Computed values

DFT-r2SCAN predicts that La6N2Se3S (C2/m) has a Se 4p PDOS per atom integrated over occupied states of 4.5, a DOS-weighted average of E − EF over occupied Se 4p states of -3.90 eV, a S 3p PDOS per atom integrated over occupied states of 4.4 and a DOS-weighted average of E − EF over occupied S 3p states of -4.67 eV. DFT-r2SCAN predicts that orthorhombic Y2Pd3P (Fmmm) has an enthalpy of formation of -1.03 eV/atom. DFT-r2SCAN predicts that tetragonal Cu2MnTiS4 (I-42m) has a band gap pressure coefficient of 4.5 meV/GPa, a theoretical band-gap deformation potential dE_g/d ln V of -0.35 eV, a theoretical dE_g^dir/d ln V of -0.54 eV, a volume scaling exponent of the magnetic moment of 0.13 and a bulk modulus of 78.6 GPa. DFT-r2SCAN predicts that orthorhombic Ca6Pd5In (Immm) has a Ca 3d partial density of states at the Fermi level per eV per Ca atom of 0.37, a Pd 4d partial density of states at the Fermi level per eV per Pd atom of 0.14, an In 5s partial density of states at the Fermi level per eV per In atom of 0.024 and an In 5p partial density of states at the Fermi level per eV per In atom of 1.34. r2SCAN+rVV10 gives trigonal YGaI (P-3m1) an average Bader volume of Y of 16.6 Å³, an average Bader volume of Ga of 23.9 Å³ and an average Bader volume of I of 45.3 Å³. DFT-r2SCAN gives cubic Cs2PdF6 (Fm-3m) a Cs 5p PDOS per atom integrated over occupied states of 6.0, a band center ε_5p − E_VBM of occupied Cs states of -4.86 eV, a Pd 4d PDOS per atom integrated over occupied states of 7.6, a band center ε_4d − E_VBM of occupied Pd states of -3.16 eV, a F 2p PDOS per atom integrated over occupied states of 5.6 and a band center ε_2p − E_VBM of occupied F states of -2.30 eV. DFT-r2SCAN predicts that rhombohedral Ti2SnP (R3m) has an absorptive part of the interband relative permittivity at 0.5 eV of 36, an absorptive part of the interband relative permittivity at 0.75 eV of 34, an absorptive part of the interband relative permittivity at 1 eV of 23, an absorptive part of the interband relative permittivity at 1.25 eV of 20, an absorptive part of the interband relative permittivity at 1.5 eV of 22 and an absorptive part of the interband relative permittivity at 2 eV of 21. DFT-r2SCAN gives tetragonal TiW2Ir9 (P4/mmm) a cell volume per atom of 14.4 Å3/atom. r2SCAN+rVV10 gives monoclinic ScPSe4 (C2/m) a hole DOS mass mdh of 3.1 m₀, a valence band effective density of states Nv at room temperature of 1.3e+20 per cm³ and a VB1–VB2 splitting of 0.20 eV. DFT-r2SCAN gives tetragonal Y5Zn2Sb (I4/mcm) a hyperbolic bandwidth of 0.00 eV and an interband ε2 averaged over 800–2500 nm of 37. DFT-r2SCAN gives trigonal AlPaVO6 (P312) an Al 3p PDOS per atom integrated over occupied states of 0.6, a band center ε_3p − E_VBM of occupied Al states of -5.64 eV, a Pa 6d PDOS per atom integrated over occupied states of 1.5, a band center ε_6d − E_VBM of occupied Pa states of -5.20 eV, a Pa 5f PDOS per atom integrated over occupied states of 1.4 and a band center ε_5f − E_VBM of occupied Pa states of -3.70 eV. DFT-r2SCAN predicts that monoclinic Na2LaPaS4 (P2/m) has an absolute local spin moment on Pa including SOC of 1.15 Bohr magnetons.